DFT-PBEsol gives Ta2NbW5 (Amm2) an atomic volume of 16.3 Å³ per atom.
DFT-PBEsol gives B<sub>3</sub>AlP<sub>3</sub>As (Pmm2) a near-Fermi-level density of states (DOS, window half-width ≈ 0.2 eV) of 0.101 states/eV per atom, a VRH shear modulus G of 83.44 GPa, a Hill Young's modulus E<sub>H</sub> of 206.5 GPa, a ν (Hill average) of 0.237, a theoretical Vickers hardness (H<sub>v</sub>, empirical model) of 12.60 GPa and a polycrystalline longitudinal sound velocity of 8.470 km s⁻¹.
rev-vdW-DF2 predicts that VSn<sub>2</sub>PtS<sub>8</sub> (P-3m1) has a highest spin moment of any atom of 1.167 μB.
DFT-PBEsol gives Fe<sub>2</sub>Co<sub>2</sub>Al (R-3m) an atomic volume of 11.1 Å³ per atom.
PET-OMat-S (machine-learned potential) gives Ti2FeIr2PdAl2 (P-4m2) an elastic tensor component C<sub>44</sub> of 107.6 GPa, a ν (Hill average) of 0.365, a polycrystalline longitudinal sound velocity of 5.193 km s⁻¹, a transverse acoustic velocity v<sub>T</sub> in polycrystalline form of 2.394 km s⁻¹ and a Debye temperature from elastic constants of 332.1 K.
DFT-PBEsol gives EuLiTeF (P4/nmm) a K<sub>0</sub> of 44 GPa.
hybrid DFT (HSE06) predicts that Nb3CrC2N2 (P3m1) (spins alternating (10-10) planes) has a theoretical band gap of 0.00 eV.
When V2GaC (P63/mmc) is measured, a = 2.93, c = 12.84 Å (MAX phase) and the density is 6.39 g/cm³ (theoretical density from lattice parameters). DFT (r2SCAN) predicts that V<sub>2</sub>GaC (P6<sub>3</sub>/mmc) has a lattice parameter a of 2.917 angstrom, a lattice constant c of 12.79 angstrom, a density ρ of 6.471 g/cm³, a nearest-neighbor distance averaged over all atoms of 2.180 angstrom, a shortest bond length from V to its first coordination sphere of 2.010 angstrom and a maximum distance from V to its first-shell neighbors of 2.010 angstrom.
rev-vdW-DF2 gives ReTe<sub>2</sub>Cl<sub>12</sub> (P-1) ([001] axis strained uniaxially by -1.2%) a highest spin moment of any atom of 2.188 μB, an E<sub>strained</sub> − E<sub>unstrained</sub> of 0.445 meV per atom and a tension-positive uniaxial stress of -0.286 GPa.
DFT (r2SCAN) gives AgCuFe2O4 (P-6m2) a highest spin moment of any atom of 4.114 μB.
SevenNet-0 (machine-learned potential) predicts that BaCu<sub>2</sub>O<sub>3</sub> (Cmmm) has an atomic volume of 15.5 Å³ per atom.
DFT-PBEsol gives Ti<sub>3</sub>MoC<sub>4</sub> (I4/mmm) an elastic tensor component C<sub>33</sub> of 635.9 GPa, an elastic tensor component C<sub>44</sub> of 192.9 GPa, a ν (Hill average) of 0.204, a polycrystalline longitudinal sound velocity of 9.874 km s⁻¹, a transverse acoustic velocity v<sub>T</sub> in polycrystalline form of 6.019 km s⁻¹ and a Debye temperature from elastic constants of 922.2 K.
As measured, unstrained TiO2 (anatase, I41/amd) has a band gap of 3.23 eV. hybrid DFT (HSE06) predicts that ramsdellite TiO2 (Pnma) (+3% uniaxial strain along [010]) has a theoretical band gap of 4.04 eV.
SCAN+rVV10 predicts that Sn<sub>3</sub>SbO<sub>4</sub>F<sub>3</sub> (R3) (remark: doubtful: it includes the strain energy of another functional's geometry) has an E<sub>f</sub> of -1.78 eV per atom.
MACE-MPA-0 (machine-learned potential) gives PtPdCu<sub>3</sub> (Imm2) an E<sub>f</sub> of -0.09 eV per atom.
PET-OMat-S+D3(BJ) (machine-learned potential) gives MgSn<sub>2</sub>As<sub>2</sub> (Cmc2<sub>1</sub>) ([100] axis strained uniaxially by +1%) an atomic volume of 23.8 Å³ per atom.
PET-MAD-S 1.6 (machine-learned potential) gives SrCdW<sub>2</sub>O<sub>8</sub> (I-4) a VRH shear modulus G of 27.63 GPa, a Hill Young's modulus E<sub>H</sub> of 75.20 GPa, an elastic tensor component C<sub>11</sub> of 143.2 GPa, an elastic tensor component C<sub>12</sub> of 73.10 GPa, an elastic tensor component C<sub>13</sub> of 63.52 GPa and an elastic tensor component C<sub>33</sub> of 126.3 GPa.
DFT (r2SCAN) gives Mo<sub>5</sub>WRu<sub>4</sub> (P4/mmm) (remark: doubtful: the cell is unstable against strain in DFT) an elastic tensor component C<sub>11</sub> of 257.7 GPa, an elastic tensor component C<sub>12</sub> of 381.5 GPa, an elastic tensor component C<sub>13</sub> of 209.7 GPa, an elastic tensor component C<sub>33</sub> of 385.7 GPa and an elastic tensor component C<sub>44</sub> of 106.5 GPa.
r2SCAN+SOC predicts that PbNbS<sub>3</sub> (Pm-3m) has an E<sub>f</sub> of -0.69 eV per atom.
PET-OMat-S+D3(BJ) (machine-learned potential) gives Ba<sub>2</sub>Li<sub>4</sub>Sn<sub>2</sub>SeS<sub>5</sub>Te<sub>2</sub> (Cm) a K<sub>0</sub> of 33 GPa.
SCAN+rVV10 gives Cd<sub>2</sub>Be<sub>3</sub>Te<sub>5</sub> (I-4m2) a theoretical band gap of 2.00 eV.
MACE-MPA-0 (machine-learned potential) gives ScGa<sub>3</sub>Al<sub>3</sub>N<sub>7</sub> (Cm) a VRH shear modulus G of 87.39 GPa, a Hill Young's modulus E<sub>H</sub> of 222.7 GPa, a ν (Hill average) of 0.274, a polycrystalline longitudinal sound velocity of 7.962 km s⁻¹, a transverse acoustic velocity v<sub>T</sub> in polycrystalline form of 4.443 km s⁻¹ and a Debye temperature from elastic constants of 650.5 K.
DFT-PBEsol predicts that CaCoNiSi2 (I-4) has an E<sub>f</sub> of -0.68 eV per atom.
PET-OMAD-S (machine-learned potential) gives MgLa<sub>2</sub>Zn<sub>3</sub>Al<sub>4</sub> (P-4m2) an elastic tensor component C<sub>44</sub> of 46.32 GPa, a ν (Hill average) of 0.272, a polycrystalline longitudinal sound velocity of 4.733 km s⁻¹, a transverse acoustic velocity v<sub>T</sub> in polycrystalline form of 2.647 km s⁻¹ and a Debye temperature from elastic constants of 322.4 K.